Relaxed structures from a DFT study of interstitial B at the C core of the 90° Shockley partial in SiC (F-43m)

They can include metastable forms and reference structures, such as a clean host or a free molecule. Learned potentials proposed many of the starting structures, and made any amorphous part.

The defect in the dipole's cell (BC288Si288, charge -1), relaxed in r2SCAN:
577
Lattice="15.0888 -15.1411 0.0158 16.9147 15.1411 -0.0209 0 0 12.3218" pbc="T T T"
Si 17.47 -12.288 0.012
C 8.461 -7.86 0.01
C 13.83 -7.877 0.006
Si 15.61 -7.255 0.006
C 15.63 -5.373 0.007
C 20.897 -5.409 0.004
Si 22.657 -4.803 0.01
Si 6.601 -4.697 0.009
Si 17.414 -4.746 0.005
C 22.654 -2.952 0.012
C 17.502 -2.88 0.006
C 27.819 -2.86 0.008
C 6.523 -2.805 0.005
C 12.184 -2.818 0.001
Si 2.877 -2.201 0.011
Si 14.022 -2.194 0.004
Si 19.299 -2.227 0.003
Si 24.354 -2.243 0.035
C 24.246 -0.36 0.015
C 2.625 -0.312 0.034
C 14.278 -0.312 0.005
Si 0.823 0.321 0.008
Si 16.088 0.313 -0.002
Si 6.056 0.359 0.018
C 21.891 2.091 0.001
C 16.291 2.207 0.002
Si 18.113 2.817 0.003
Si 23.68 2.784 0.021
Si 12.83 2.906 0.001
C 18.17 4.719 0.001
C 23.613 4.701 0.009
C 12.87 4.775 0.002
Si 19.975 5.321 0.005
Si 14.636 5.384 0
Si 25.395 5.363 -0.004
C 19.979 7.233 -0.001
C 9.34 7.251 -0.009
C 14.636 7.265 0
Si 11.1 7.873 0.005
Si 16.404 7.888 -0.004
Si 21.765 7.874 0.001
C 11.07 9.741 0.016
C 16.362 9.777 -0.008
C 21.734 9.781 -0.007
Si 12.811 10.395 -0.001
Si 18.129 10.404 -0.01
C 18.032 12.295 -0.015
Si 14.46 12.93 -0.018
Si 10.91 0.507 0.139
Si 8.814 0.509 1.167
C 9.404 -2.729 1.449
C 14.754 -10.403 1.55
C 20.039 -10.371 1.531
Si 16.517 -9.774 1.548
C 11.152 -7.857 1.545
C 16.49 -7.892 1.547
C 21.778 -7.884 1.536
Si 18.257 -7.263 1.545
Si 23.546 -7.281 1.544
Si 12.943 -7.237 1.548
C 18.269 -5.392 1.547
C 23.53 -5.429 1.549
C 7.55 -5.296 1.545
C 12.964 -5.342 1.548
Si 20.038 -4.781 1.549
Si 9.365 -4.657 1.507
Si 14.765 -4.726 1.547
Si 16.674 -2.21 1.539
Si 11.33 -2.147 1.527
C 16.893 -0.327 1.544
C 26.782 -0.333 1.522
Si 18.752 0.263 1.48
Si 24.993 0.285 1.507
Si 30.196 0.324 1.526
C 3.271 2.225 1.535
C 13.651 2.225 1.54
C 18.999 2.168 1.525
C 8.454 2.323 1.467
Si 20.872 2.723 1.518
Si 15.437 2.847 1.539
Si 26.398 2.842 1.547
Si 4.992 2.901 1.517
Si 10.206 2.954 1.524
C 15.502 4.739 1.539
C 20.883 4.662 1.529
C 26.315 4.741 1.536
C 10.225 4.803 1.535
Si 22.686 5.302 1.55
Si 6.704 5.402 1.507
Si 11.992 5.396 1.539
Si 17.288 5.358 1.536
C 22.681 7.238 1.54
C 11.986 7.264 1.543
C 17.296 7.254 1.535
Si 13.746 7.89 1.537
Si 19.08 7.876 1.534
C 13.706 9.771 1.535
C 19.044 9.778 1.531
Si 15.46 10.405 1.53
Si 20.823 10.422 1.531
C 15.367 12.293 1.522
Si 17.111 12.931 1.523
C 16.904 14.824 1.523
C 13.075 -12.922 1.55
Si 14.834 -12.291 1.553
Si 11.178 -9.759 1.551
Si 7.553 -7.23 1.554
Si 25.27 -4.777 1.565
C 20.089 -2.922 1.556
C 25.221 -2.896 1.58
C 3.826 -2.819 1.554
C 14.857 -2.838 1.551
Si 21.845 -2.343 1.58
Si 26.935 -2.224 1.551
Si 5.61 -2.148 1.568
C 5.343 -0.26 1.615
C 11.747 -0.296 1.589
Si 3.49 0.34 1.566
Si 13.492 0.331 1.559
C 24.633 2.177 1.573
C 22.227 -0.539 1.742
B 23.596 -0.42 2.647
C 9.089 -0.275 2.893
Si 8.597 -2.102 3.021
Si 7.586 2.949 3.015
C 7.588 4.803 3.042
C 15.73 -12.927 3.094
Si 17.478 -12.289 3.095
C 12.085 -10.395 3.092
C 17.405 -10.407 3.089
Si 13.859 -9.768 3.091
Si 19.158 -9.767 3.082
C 8.45 -7.879 3.093
C 13.832 -7.877 3.087
C 19.131 -7.899 3.084
Si 15.612 -7.254 3.087
Si 20.893 -7.285 3.081
Si 10.243 -7.222 3.082
C 15.634 -5.368 3.087
C 20.887 -5.437 3.089
C 10.253 -5.297 3.071
Si 22.652 -4.865 3.1
Si 12.075 -4.698 3.087
Si 17.416 -4.743 3.085
Si 6.652 -4.641 3.091
C 22.639 -3.051 3.117
C 17.499 -2.862 3.089
C 27.834 -2.867 3.08
C 12.15 -2.801 3.098
C 6.644 -2.672 3.091
Si 24.327 -2.372 3.147
Si 2.87 -2.203 3.088
Si 14.007 -2.188 3.092
Si 19.283 -2.243 3.084
C 19.474 -0.36 3.079
C 2.635 -0.311 3.09
C 14.27 -0.306 3.117
C 29.373 -0.316 3.072
Si 21.26 0.218 3.079
Si 0.838 0.322 3.078
Si 16.08 0.318 3.087
Si 27.565 0.321 3.057
Si 10.861 0.351 3.091
C 21.702 2.103 3.097
C 11.019 2.243 3.059
C 16.293 2.208 3.076
C 27.319 2.214 3.086
C 5.831 2.349 3.069
Si 23.614 2.667 3.121
Si 18.111 2.819 3.06
Si 12.796 2.861 3.074
Si 29.085 2.852 3.077
C 23.584 4.635 3.097
C 12.85 4.746 3.077
C 18.173 4.721 3.071
Si 19.978 5.327 3.064
Si 25.376 5.334 3.078
Si 9.349 5.408 3.07
Si 14.625 5.368 3.076
C 19.987 7.245 3.069
C 9.34 7.263 3.075
C 14.629 7.253 3.075
Si 11.1 7.881 3.08
Si 16.4 7.881 3.073
Si 21.78 7.89 3.073
C 11.071 9.75 3.085
C 16.359 9.771 3.07
C 21.765 9.82 3.07
Si 12.817 10.392 3.074
Si 18.126 10.4 3.069
C 18.028 12.292 3.064
Si 14.471 12.931 3.062
Si 6.02 0.499 3.218
C 23.489 -0.396 4.124
Si 8.11 0.512 4.253
C 13.075 -12.927 4.639
Si 14.835 -12.294 4.637
C 14.752 -10.405 4.632
C 20.038 -10.369 4.632
Si 11.165 -9.771 4.629
Si 16.517 -9.774 4.63
C 11.145 -7.866 4.623
C 16.49 -7.891 4.628
C 21.781 -7.887 4.621
Si 18.258 -7.262 4.624
Si 23.549 -7.286 4.636
Si 7.547 -7.235 4.63
Si 12.938 -7.243 4.625
C 18.27 -5.389 4.627
C 23.541 -5.437 4.643
C 7.548 -5.303 4.63
C 12.963 -5.349 4.623
Si 20.04 -4.784 4.627
Si 9.36 -4.662 4.622
Si 14.764 -4.729 4.626
C 20.087 -2.918 4.635
C 3.809 -2.838 4.623
C 14.86 -2.843 4.628
C 9.395 -2.734 4.62
Si 21.847 -2.367 4.644
Si 16.669 -2.209 4.625
Si 26.948 -2.248 4.612
Si 5.575 -2.149 4.628
C 22.071 -0.506 4.597
C 26.722 -0.359 4.552
C 16.892 -0.325 4.63
Si 18.688 0.302 4.613
Si 30.212 0.32 4.607
C 3.265 2.224 4.625
C 13.639 2.228 4.62
C 18.955 2.191 4.615
C 8.446 2.321 4.55
Si 15.433 2.846 4.615
Si 20.795 2.796 4.607
Si 26.373 2.819 4.634
Si 4.989 2.906 4.622
Si 10.201 2.907 4.597
C 15.5 4.737 4.617
C 20.855 4.701 4.614
C 26.297 4.721 4.619
C 10.221 4.773 4.604
Si 22.666 5.312 4.617
Si 6.706 5.397 4.594
Si 11.987 5.385 4.616
Si 17.287 5.355 4.612
C 17.294 7.249 4.613
C 22.674 7.242 4.614
C 11.984 7.256 4.618
Si 13.747 7.88 4.615
Si 19.078 7.872 4.611
C 13.709 9.758 4.61
C 19.04 9.77 4.608
Si 15.462 10.398 4.61
Si 20.817 10.413 4.609
C 15.372 12.287 4.603
Si 17.117 12.928 4.606
C 16.927 14.823 4.606
Si 25.284 -4.798 4.651
C 25.251 -2.928 4.67
Si 11.284 -2.15 4.653
C 5.17 -0.287 4.684
C 11.562 -0.265 4.697
Si 3.428 0.33 4.65
Si 13.424 0.344 4.651
C 24.595 2.134 4.718
Si 24.973 0.264 5.023
C 7.828 -0.285 5.962
Si 8.316 -2.138 6.094
C 19.523 -0.344 6.141
C 29.366 -0.333 6.136
Si 21.347 0.252 6.123
Si 27.562 0.266 6.103
C 21.671 2.147 6.142
C 5.883 2.252 6.146
Si 7.596 2.933 6.103
C 7.586 4.787 6.128
Si 9.351 5.387 6.145
C 18.034 12.29 6.149
Si 14.467 12.912 6.141
C 15.731 -12.928 6.178
Si 17.475 -12.286 6.177
C 12.067 -10.411 6.171
C 17.407 -10.4 6.17
Si 13.848 -9.776 6.171
Si 19.157 -9.746 6.164
C 8.445 -7.881 6.173
C 13.825 -7.882 6.168
C 19.139 -7.876 6.164
Si 15.608 -7.255 6.168
Si 20.907 -7.26 6.162
Si 10.242 -7.238 6.163
C 15.632 -5.367 6.168
C 20.92 -5.391 6.167
C 10.266 -5.326 6.15
Si 22.693 -4.796 6.182
Si 6.6 -4.698 6.169
Si 12.083 -4.713 6.163
Si 17.417 -4.74 6.167
C 17.501 -2.854 6.169
C 22.74 -2.916 6.185
C 27.835 -2.903 6.152
C 6.523 -2.806 6.166
C 12.18 -2.822 6.163
Si 2.879 -2.203 6.174
Si 14.016 -2.195 6.167
Si 19.29 -2.231 6.166
C 2.633 -0.314 6.202
C 14.272 -0.312 6.17
Si 0.836 0.32 6.179
Si 16.071 0.32 6.164
Si 6.056 0.358 6.179
C 16.281 2.21 6.162
C 27.288 2.163 6.167
C 11.077 2.352 6.154
Si 23.538 2.749 6.192
Si 18.09 2.831 6.158
Si 29.063 2.834 6.16
Si 12.831 2.907 6.16
C 18.163 4.725 6.159
C 23.556 4.676 6.167
C 12.871 4.776 6.16
Si 19.963 5.339 6.157
Si 25.358 5.33 6.157
Si 14.637 5.382 6.159
C 9.343 7.239 6.153
C 19.974 7.241 6.156
C 14.636 7.263 6.158
Si 11.102 7.864 6.162
Si 16.406 7.883 6.156
Si 21.762 7.875 6.155
C 11.073 9.729 6.174
C 16.363 9.772 6.152
C 21.733 9.781 6.15
Si 12.82 10.368 6.15
Si 18.13 10.399 6.151
Si 24.506 -2.31 6.288
Si 10.91 0.507 6.3
C 25.075 -0.494 6.771
Si 8.814 0.508 7.328
C 26.587 -0.487 7.505
C 9.403 -2.731 7.61
C 22.097 -0.391 7.634
C 8.455 2.321 7.628
C 13.073 -12.933 7.709
Si 14.832 -12.295 7.713
C 14.75 -10.406 7.71
C 20.04 -10.372 7.692
Si 11.14 -9.801 7.71
Si 16.516 -9.772 7.709
C 11.133 -7.884 7.706
C 16.493 -7.888 7.706
C 21.778 -7.889 7.697
Si 12.931 -7.252 7.709
Si 18.262 -7.254 7.705
Si 23.547 -7.299 7.706
Si 7.547 -7.231 7.714
C 23.538 -5.457 7.711
C 12.958 -5.351 7.709
C 18.281 -5.377 7.705
C 7.548 -5.297 7.705
Si 20.054 -4.76 7.706
Si 9.364 -4.659 7.668
Si 14.761 -4.729 7.71
C 20.12 -2.881 7.699
C 3.827 -2.821 7.716
C 14.856 -2.838 7.713
Si 21.891 -2.28 7.706
Si 26.954 -2.326 7.705
Si 16.67 -2.207 7.711
Si 5.611 -2.149 7.73
Si 11.328 -2.148 7.689
C 16.894 -0.321 7.707
Si 3.493 0.339 7.731
Si 13.49 0.332 7.726
Si 18.71 0.302 7.699
Si 30.183 0.314 7.682
C 3.274 2.224 7.698
C 13.652 2.226 7.704
C 18.959 2.191 7.701
Si 26.275 2.727 7.699
Si 15.438 2.849 7.709
Si 20.797 2.797 7.703
Si 4.994 2.9 7.679
Si 10.207 2.95 7.686
C 15.503 4.74 7.703
C 20.856 4.702 7.702
C 26.253 4.669 7.692
C 10.226 4.798 7.697
Si 22.661 5.327 7.71
Si 6.704 5.398 7.668
Si 11.993 5.391 7.7
Si 17.289 5.357 7.705
C 11.987 7.257 7.705
C 17.296 7.252 7.7
C 22.672 7.25 7.699
Si 13.747 7.882 7.7
Si 19.08 7.874 7.7
C 13.706 9.761 7.699
C 19.044 9.775 7.696
Si 15.459 10.396 7.693
Si 20.823 10.421 7.693
C 15.365 12.283 7.685
Si 17.109 12.926 7.686
C 16.896 14.819 7.685
Si 25.283 -4.84 7.756
C 25.258 -3.007 7.816
C 5.345 -0.261 7.778
C 11.746 -0.296 7.751
C 24.38 2.111 7.767
Si 23.856 0.233 7.934
C 9.088 -0.275 9.054
Si 27.422 0.272 9.143
C 12.066 -10.416 9.246
C 17.405 -10.407 9.248
Si 13.847 -9.779 9.247
Si 19.157 -9.765 9.242
C 13.827 -7.885 9.246
C 19.132 -7.896 9.243
Si 15.609 -7.256 9.246
Si 20.893 -7.28 9.239
Si 10.24 -7.225 9.242
C 15.636 -5.368 9.246
C 20.891 -5.428 9.242
C 10.253 -5.299 9.23
Si 22.655 -4.854 9.24
Si 12.075 -4.7 9.248
Si 17.421 -4.738 9.246
C 22.655 -3.038 9.227
C 17.511 -2.855 9.244
Si 19.301 -2.231 9.244
Si 8.597 -2.102 9.182
C 19.527 -0.348 9.238
C 29.29 -0.33 9.184
Si 0.831 0.32 9.237
Si 21.326 0.251 9.196
C 21.68 2.141 9.25
C 11.019 2.242 9.222
C 27.272 2.172 9.208
C 5.832 2.348 9.231
Si 29.054 2.826 9.216
Si 7.586 2.947 9.177
Si 12.796 2.861 9.238
C 12.85 4.745 9.241
C 18.174 4.721 9.248
C 7.587 4.799 9.203
Si 25.363 5.336 9.237
Si 9.348 5.402 9.232
Si 14.625 5.368 9.243
C 19.988 7.245 9.244
C 9.339 7.253 9.239
C 14.628 7.254 9.242
Si 16.4 7.88 9.24
Si 21.778 7.895 9.241
C 16.358 9.77 9.235
C 21.764 9.822 9.233
Si 12.815 10.373 9.247
Si 18.125 10.399 9.233
C 18.026 12.29 9.227
Si 14.457 12.921 9.219
C 15.731 -12.929 9.251
Si 17.478 -12.289 9.255
C 8.448 -7.877 9.251
Si 6.652 -4.64 9.252
C 27.832 -2.888 9.261
C 12.151 -2.802 9.259
C 6.644 -2.672 9.252
Si 24.338 -2.351 9.337
Si 2.868 -2.205 9.25
Si 14.008 -2.188 9.257
C 2.631 -0.312 9.251
C 14.274 -0.305 9.279
Si 16.087 0.319 9.268
Si 10.86 0.351 9.254
C 16.295 2.21 9.251
Si 18.114 2.82 9.262
Si 23.547 2.773 9.296
C 23.558 4.693 9.264
Si 19.978 5.328 9.256
Si 11.104 7.859 9.253
C 11.08 9.712 9.271
Si 6.021 0.498 9.38
C 23.846 -0.533 9.648
Si 8.11 0.511 10.415
C 22.367 -0.544 10.474
C 26.73 -0.347 10.737
Si 30.163 0.317 10.743
C 8.445 2.321 10.712
C 13.062 -12.93 10.779
Si 14.827 -12.298 10.787
C 14.749 -10.408 10.788
C 20.037 -10.369 10.791
Si 11.171 -9.766 10.786
Si 16.514 -9.775 10.788
C 11.15 -7.861 10.781
C 16.489 -7.892 10.787
C 21.777 -7.886 10.779
Si 18.257 -7.26 10.783
Si 23.544 -7.281 10.792
Si 7.551 -7.228 10.792
Si 12.941 -7.241 10.785
C 18.273 -5.388 10.784
C 23.528 -5.431 10.796
C 7.549 -5.299 10.79
C 12.966 -5.348 10.783
Si 20.043 -4.774 10.782
Si 25.276 -4.799 10.818
Si 9.362 -4.659 10.782
Si 14.768 -4.728 10.787
C 20.101 -2.91 10.776
C 25.231 -2.941 10.846
C 3.808 -2.838 10.784
C 14.867 -2.843 10.787
C 9.396 -2.732 10.78
Si 21.864 -2.339 10.751
Si 16.683 -2.209 10.793
Si 26.923 -2.241 10.788
Si 5.575 -2.149 10.789
Si 11.286 -2.149 10.814
C 5.168 -0.287 10.844
C 16.92 -0.327 10.786
Si 3.426 0.33 10.809
Si 13.427 0.344 10.814
Si 18.771 0.266 10.833
Si 24.94 0.288 10.836
C 3.264 2.224 10.784
C 13.639 2.228 10.784
C 18.994 2.173 10.803
C 24.606 2.182 10.788
Si 20.853 2.738 10.822
Si 15.434 2.846 10.786
Si 26.376 2.833 10.766
Si 4.987 2.906 10.782
Si 10.201 2.907 10.76
C 15.499 4.738 10.783
C 20.877 4.674 10.802
C 26.307 4.734 10.771
C 10.221 4.773 10.768
Si 22.673 5.331 10.801
Si 6.704 5.398 10.753
Si 11.988 5.381 10.783
Si 17.288 5.355 10.785
C 11.986 7.249 10.789
C 17.294 7.251 10.779
C 22.675 7.254 10.784
Si 13.745 7.882 10.784
Si 19.078 7.872 10.781
C 13.707 9.763 10.785
C 19.04 9.77 10.773
Si 15.458 10.403 10.774
Si 20.817 10.413 10.772
C 15.364 12.293 10.765
Si 17.109 12.931 10.764
C 16.898 14.824 10.751
C 11.562 -0.264 10.858
C 7.828 -0.284 12.124
C 15.723 -12.927 12.333
C 12.082 -10.394 12.329
C 17.403 -10.403 12.329
Si 13.857 -9.769 12.33
Si 19.153 -9.75 12.323
C 19.132 -7.883 12.324
Si 20.897 -7.267 12.32
Si 10.255 -7.223 12.323
C 10.273 -5.316 12.31
Si 12.088 -4.707 12.323
Si 8.317 -2.137 12.255
C 19.547 -0.428 12.316
C 29.364 -0.317 12.3
Si 22.366 0.18 12.299
Si 27.563 0.314 12.283
C 27.313 2.211 12.308
C 5.882 2.254 12.306
C 11.076 2.352 12.315
Si 7.595 2.936 12.264
Si 29.08 2.851 12.307
C 7.585 4.791 12.288
Si 9.349 5.395 12.306
